Computed values

- hexagonal CFKMgO3 (P-6, No. 174): r²SCAN high-frequency relative permittivity 2.23, min ω_opt(Γ) 143 cm^-1, highest zone-centre vibrational frequency including the LO shift 1567 cm^-1, average polar-mode frequency ⟨ω⟩ 192 cm^-1
- tetragonal ZrTiSb (zirconium titanium antimonide) (P4/nmm, No. 129): r²SCAN+rVV10 calculated density 7.09 g/cm³, atomisation energy per atom 5.31 eV/atom, density of states at the Fermi energy 0.646 per eV per atom
- monoclinic Ti3Se4 (titanium selenide) (C2/m, No. 12): r²SCAN calculated density 5.41 g/cm³, energy above the convex hull of competing phases 10 meV atom⁻¹, atomisation energy per atom 4.81 eV/atom, density of states at the Fermi energy 0.40 per eV per atom
- orthorhombic tungsten trioxide (Amm2, No. 38): HSE06 theoretical band gap Eg 2.72 eV [measured: WO3 (phase not stated): band gap = 2.7 eV (indirect, approximate)]
- orthorhombic ThCoP (thorium cobalt phosphide) (Pnma, No. 62): r²SCAN root mean square Fermi velocity 2.96 10⁵ m/s
- cubic Br6Rb2S (Fm-3m, No. 225): r²SCAN with spin-orbit coupling bandgap computed using r2SCAN with SOC 1.39 eV
- hexagonal Nd3AgSnS7 (neodymium silver tin sulfide) (P63, No. 173), no spin: r²SCAN bulk modulus B0 62 GPa
- tetragonal Ta2Te (tantalum telluride) (P4/nmm, No. 129): r²SCAN+rVV10 calculated density 12.58 g/cm³, energy above the convex hull of competing phases -3 meV atom⁻¹, atomisation energy per atom 6.65 eV/atom, density of states at the Fermi energy 0.82 per eV per atom
- NaSbSe2 (C2/c): r²SCAN, averaged at 300 K direction-averaged hole mass 0.37 m0
- PtGa4 (Im-3m): r²SCAN magnetic moment per atom 0.00 Bohr magnetons per atom
- monoclinic LiCa2BiSe4 (lithium calcium bismuth selenide) (Pm, No. 6): r²SCAN+rVV10 theoretical band gap Eg 1.66 eV
- tetragonal FO5Ti3 (P4/mmm, No. 123), wavelength: 633, thickness: 10: PBEsol, for the best-conducting or the mean polarisation lowest plasmon energy ħω_p (highest-conductivity or averaged polarization) 1.78 eV, photon energy at which the imaginary part of the interband dielectric function reaches 1 (highest-conductivity polarization or polarization average) 2.75 eV